## amorphous In-Ga-Zn oxide (In:Ga:Zn = 1:1:2), O atom (neighbours Ga at 1.83 Å (which has 4 O), Zn at 1.89 Å (3 O), In at 2.11 Å (5 O); 3.67 Å from the defect) at an O vacancy (charge +2; the missing O was bonded to 1 In and 2 Zn; nearest metals Zn at 2.0 Å, Zn at 2.4 Å, In at 2.7 Å, Ga at 3.1 Å and Ga at 3.5 Å)
LAK with a full core hole on r2SCAN geometries results
remark: such values missed their lab check; a learned potential made the glass
O K-edge onset energy relative to that of the same atom in the defect-free cell: -0.26 eV
defect-induced shift of the same atom's O K-edge absorption centroid: 0.52 eV

## the reaction 76/5 Ti5Si3(s) + Ti(CH3)2Cp2(g) → 57/5 Ti5Si4(s) + 8 TiH2(s) + 12 TiC(s)
optB88-vdW//rev-vdW-DF2 results
remark: this method missed its lab check, putting depositions too far uphill
reaction energy from total electronic energies: -23.26 eV
reaction Gibbs energy at 200 °C with all gaseous species at partial pressures of 1 bar: -22.11 eV
reaction Gibbs energy at 300 °C with all gaseous species at partial pressures of 1 bar: -21.60 eV
reaction Gibbs energy at 400 °C with all gaseous species at partial pressures of 1 bar: -21.06 eV

## reaction Mo(acac)3(g) + 3/2 CH3CH(CH3)OH(g) → Mo(s) + 3/2 CH3C(CH3)O(g) + 6 C2H4(g) + 3 CO2(g), acac: acetylacetonate
ωB97M-V with measured sublimation enthalpies results
remark: this method missed its lab check
ΔH_r at 298 K: 4.48 eV

## Pt₂Al₃ (P3̄m1), freestanding [101̄0]-oriented nanowire, 1.03 nm in diameter,, 38 atoms per repeat, as Al22Pt16
PBEsol on rescaled r2SCAN geometries results
remark: not checked against measurements
formation energy per atom relative to the bulk compound at 0 K (chemical potential of excess atoms taken from platinum metal): 0.693 eV per atom
0 K surface excess energy per nominal area with a metallic Pt reservoir for off-stoichiometric atoms: 1.80 J m⁻²

## wurtzite GaN (P63mc), As on N's site next to F on N's site, net spin 1 μB at charge +1 and 0 μB at charge 0
HISS results
remark: one charge is never the lowest (negative U); from an extrapolated curve; such barriers missed their lab check, and real ones can be far lower
classical hole-capture energy barrier from the crossing of the configuration-coordinate curves, initial charge 0: 0.59 eV

## RuO4 adsorbed on bare hexagonal La2O3(0001), coverage 0.83 per nm², intact
r2SCAN+rVV10 results
slab deformation energy: 0.19 eV
energy cost of distorting the adsorbate from its free geometry to its adsorbed geometry: 0.96 eV
interaction energy of the deformed adsorbate and surface: -2.44 eV
nonlocal correlation contribution to the adsorption energy (dispersion): -0.35 eV
zero-point energy change upon adsorption (ΔZPE): 0.01 eV
largest harmonic wavenumber of the adsorbed species: 922 cm^-1

## amorphous Si3N4 with 4.3 NH2 and 4.3 NH per nm², C atom (in a molecule with no bond to the surface; bonded to H, 2 C and Ru; one of 8 alike) of intact adsorbed Ru(EtCp)2, coverage 0.86 per nm²
PBEsol ΔSCF on r2SCAN+rVV10 geometries results
remark: its lab check passed, but had no case like this; one small patch, and a learned potential made the glass; the surface is metastable, as it has a lower form
E_B(C 1s) (adsorbate-free surface E_vac = 0, calibrated to one experimental line): 289.01 eV

## monoclinic HfO2 (P21/c), Sc on Hf's site next to interstitial Cu, charge -1, spin 1/2, about C1 symmetry, nucleus: Hf with 7 O at 2.09 to 2.30 Å and 1 Cu at 2.58 Å, 2.58 Å from the atom with the most spin
PBEsol on HSE06 geometries results
remark: this charge is never the stable one
N↑ − N↓ in the atom's Voronoi cell: 0.140 electrons